Simulation summary

MnFe2Co (P2/m) by PBE → smallest first-neighbour distance of iron 2.434 Å, maximum first-shell bond length around iron 2.471 Å
monoclinic iron nickel oxide FeNi₅O₆ (C2/m, #12) by PBE (remark: not the ground state) → smallest first-neighbour distance of iron 2.075 Å, maximum first-shell bond length around iron 2.150 Å
monoclinic Mn-Fe-Ga compound Mn₃Fe₃Ga₂ (C2/m, #12) by PBEsol → smallest first-neighbour distance of iron 2.503 Å, maximum first-shell bond length around iron 2.612 Å
monoclinic Fe-Ni compound Fe₃Ni₄ (C2/m, #12) by PBE → smallest first-neighbour distance of iron 2.485 Å, maximum first-shell bond length around iron 2.649 Å
hexagonal manganese iron arsenide MnFeAs (P6̄2m, #189), +1.5% (101̄0) biaxial strain, out-of-plane dimension fixed by PBE → smallest first-neighbour distance of iron 2.374 Å, maximum first-shell bond length around iron 2.420 Å
monoclinic Fe-Ru-Co-Ni compound FeRuCo₂Ni₂ (Pm, #6) by PBE → smallest first-neighbour distance of iron 2.538 Å, maximum first-shell bond length around iron 2.574 Å
monoclinic Fe-Pt-Ni compound Fe₅Pt₃Ni₄ (Pm, #6) by PBEsol → smallest first-neighbour distance of iron 2.510 Å, maximum first-shell bond length around iron 2.689 Å
monoclinic iron phosphorus trisulfide (C2/m, #12) by rVV10 → smallest first-neighbour distance of iron 2.502 Å, maximum first-shell bond length around iron 2.558 Å
FeZn13 (C2/m) by PBEsol → smallest first-neighbour distance of iron 2.506 Å, maximum first-shell bond length around iron 2.552 Å
monoclinic ruthenium iron telluride RuFeTe₄ (P2/m, #10) by LDA → smallest first-neighbour distance of iron 2.496 Å, maximum first-shell bond length around iron 2.532 Å
hexagonal zirconium iron antimonide Zr₃Fe₄Sb₂ (P6̄2m, #189), uniaxial [112̄0] strain of +4.5%, laterally clamped by PBEsol (remark: doubtful) → smallest first-neighbour distance of iron 2.411 Å
tetragonal Ni-Fe compound NiFe (P4/nmm, #129), -2% equibiaxial strain in (110) by PBE (remark: doubtful) → smallest first-neighbour distance of iron 2.463 Å
orthorhombic FeInNP (Pmm2, #25), -3% equibiaxial strain in (001) by PBEsol (remark: doubtful) → smallest first-neighbour distance of iron 1.800 Å, maximum first-shell bond length around iron 1.800 Å
monoclinic Mn-Fe-Ni compound MnFe₂Ni₃ (P2/m, #10) by PBE → smallest first-neighbour distance of iron 2.437 Å, maximum first-shell bond length around iron 2.624 Å
monoclinic Fe-Co-Ni compound Fe₃CoNi₈ (P2/m, #10) by PBE → smallest first-neighbour distance of iron 2.475 Å, maximum first-shell bond length around iron 2.526 Å
monoclinic iron niobium selenide FeNbSe₄ (Cm, #8) by PBE+D3(BJ) → smallest first-neighbour distance of iron 2.411 Å, maximum first-shell bond length around iron 2.432 Å